FeNiSi8 in Cmmm, #65 by DFT (PBEsol) -> mass density 4.013 g cm⁻³, average nearest-neighbor distance ⟨dNN⟩ 2.293 angstrom, unit-cell edge length a 5.289 angstrom, lattice constant b 10.15 angstrom, unit cell dimension c 5.226 angstrom, average Ni-site bond length (8 nearest neighbors) 2.310 angstrom
ordered Sn0.125Ge0.875AsSe in P2, #3 by r²SCAN+D3(BJ) -> mass density 4.914 g cm⁻³, average nearest-neighbor distance ⟨dNN⟩ 2.403 angstrom, unit-cell edge length a 5.151 angstrom, lattice constant b 11.93 angstrom, unit cell dimension c 10.22 angstrom, conventional-cell β 90.03 °
ordered Sc2Si1.5Ge0.5O7 in Pm, #6 by r2SCAN meta-GGA -> mass density 3.708 g cm⁻³, average nearest-neighbor distance ⟨dNN⟩ 1.713 angstrom, unit-cell edge length a 4.954 angstrom, lattice constant b 7.604 angstrom, unit cell dimension c 7.089 angstrom, conventional-cell β 109.9 °
SiSrZn in P63/mmc, #194 by r2SCAN meta-GGA -> mass density 4.206 g cm⁻³, average nearest-neighbor distance ⟨dNN⟩ 2.760 angstrom, unit-cell edge length a 4.274 angstrom, unit cell dimension c 9.039 angstrom, average Zn-site bond length (3 nearest neighbors) 2.467 angstrom [experiment: density = 4.13 g/cm³ (Ni2In type, direct density measurement), a = 4.3, c = 9.02 Å (Ni2In type, X-ray diffraction)]
AuGa7 in Fm-3m, #225 by DFT (PBEsol) -> mass density 8.175 g cm⁻³, average nearest-neighbor distance ⟨dNN⟩ 2.908 angstrom, unit-cell edge length a 8.226 angstrom, average Au-site bond length (12 nearest neighbors) 2.908 angstrom
N6NbTi2W3 in R3, #146 by r2SCAN meta-GGA -> mass density 11.40 g cm⁻³, average nearest-neighbor distance ⟨dNN⟩ 2.149 angstrom, unit-cell edge length a 4.936 angstrom, unit cell dimension c 17.06 angstrom, average W-site bond length (6 nearest neighbors) 2.174 angstrom
MnPt4 in I4/m, #87 by r2SCAN meta-GGA (remark: not the ground state) -> mass density 18.27 g cm⁻³, average nearest-neighbor distance ⟨dNN⟩ 2.747 angstrom, unit-cell edge length a 6.195 angstrom, unit cell dimension c 3.956 angstrom, average Mn-site bond length (12 nearest neighbors) 2.777 angstrom
RhAl5 in P4/mmm by r2SCAN meta-GGA -> mass density 4.326 g cm⁻³, average nearest-neighbor distance ⟨dNN⟩ 2.704 angstrom, unit-cell edge length a 2.848 angstrom, unit cell dimension c 11.25 angstrom, average Rh-site bond length (12 nearest neighbors) 2.664 angstrom
In2MgO6Si in R-3, #148 by HSE06 hybrid DFT -> mass density 6.158 g cm⁻³, average nearest-neighbor distance ⟨dNN⟩ 1.882 angstrom, unit-cell edge length a 5.223 angstrom, unit cell dimension c 12.95 angstrom, avg. distance from In to its 3 NNs 2.075 angstrom
V2CGe in C2/m by r2SCAN meta-GGA -> mass density 6.439 g cm⁻³, average nearest-neighbor distance ⟨dNN⟩ 2.160 angstrom, unit-cell edge length a 5.072 angstrom, lattice constant b 2.989 angstrom, unit cell dimension c 6.499 angstrom, conventional-cell β 102.4 ° [experiment: V2CGe (P63/mmc): density = 6.49 g/cm³ (theoretical density from lattice parameters)]
Hf2Ta2Al3 in P6/mmm by r2SCAN meta-GGA -> mass density 10.77 g cm⁻³, average nearest-neighbor distance ⟨dNN⟩ 2.689 angstrom, unit-cell edge length a 5.221 angstrom, unit cell dimension c 5.227 angstrom, average Ta-site bond length (15 nearest neighbors) 3.113 angstrom
HfPd2 in I4/mmm by r2SCAN meta-GGA -> mass density 12.87 g cm⁻³, average nearest-neighbor distance ⟨dNN⟩ 2.788 angstrom, unit-cell edge length a 3.404 angstrom, unit cell dimension c 8.717 angstrom, average Hf-site bond length (12 nearest neighbors) 2.918 angstrom [experiment: a = 3.4 Å (MoSi2 type)]